Calculated properties

Q: What does MACE-MPA-0 (machine-learned potential) give for a neutral S interstitial in Zn4SSeTe2 (space group P-42m) (32-atom cell, from the pure elements)?
A: The formation energy E_f is 0.94 eV.

Q: What does r²SCAN give for a neutral vacant Zr site (Va_Zr) (site 1 of 2) in Zr4CrN5 (space group Immm, no. 71) (vs. pure elements, 30 atoms/cell) (remark: doubtful: it includes the strain energy of another functional's geometry)?
A: The formation energy E_f is 2.31 eV.

Q: What does GGA-PBE give for a neutral vacant O site (Va_O) (site 4 of 4) in ordered Hf0.25Zr0.5Ti0.25O2 (space group Cmm2, no. 35) (vs. pure elements, 24 atoms/cell)?
A: The formation energy E_f is 6.40 eV.

Q: What does GGA-PBEsol give for the neutral Li interstitial (Li_i) in ordered Si0.5Ge0.5 (space group P1, no. 1) (32-atom supercell, Ge-rich conditions)?
A: The formation energy E_f is 0.18 eV.

Q: What does r2SCAN+D4 give for neutral interstitial Li (Li_i) in ordered Na0.5Li0.5Ga4 (space group C2/m, no. 12) (vs. pure elements, 30 atoms/cell)?
A: The formation energy E_f is -0.14 eV.

Task: estimate the r²SCAN result for the neutral H interstitial (H_i) in ordered Ge2.5Si0.5N4 (space group I-4, no. 82) (vs. pure elements, 28 atoms/cell) (remark: doubtful: it includes the strain energy of another functional's geometry).
Answer: formation energy E_f 2.51 eV

Task: estimate the r²SCAN result for a neutral vacant Ir site (Va_Ir) in SrCaIr3O8 (space group R3m, no. 160) (vs. pure elements, 26 atoms/cell).
Answer: formation energy E_f 2.90 eV

Q: What does MACE-MPA-0 (machine-learned potential) give for a neutral vacant P site (Va_P) in LiLaSnP2 (space group Pmmm, no. 47) (vs. pure elements, 30 atoms/cell)?
A: The formation energy E_f is 0.57 eV.

Q: What does revTPSS give for a neutral Sc-on-Al antisite (Sc_Al) in ordered Sc0.25Ga0.5Al0.25N (space group P-42m, no. 111) (vs. pure elements, 32 atoms/cell) (remark: doubtful: it includes the strain energy of another functional's geometry)?
A: The formation energy E_f is 0.02 eV.

Q: What does GGA-PBEsol give for a neutral Nb-on-Ta antisite (Nb_Ta) in ordered Ta0.2Nb0.8N (space group P-6m2, no. 187) (vs. pure elements, 40 atoms/cell)?
A: The formation energy E_f is 0.01 eV.

Task: estimate the PBE+D3(BJ) result for a neutral vacant Pt site (Va_Pt) in TiPtS4 (space group P-3m1, no. 164) (vs. pure elements, 24 atoms/cell).
Answer: formation energy E_f 3.90 eV

Task: estimate the AM05 result for a neutral vacant S site (Va_S) (next to 1 Be) in ordered CdBeS1.5Te0.5 (space group P3m1, no. 156) (vs. pure elements, 32 atoms/cell) (remark: doubtful: it includes the strain energy of another functional's geometry).
Answer: formation energy E_f 2.00 eV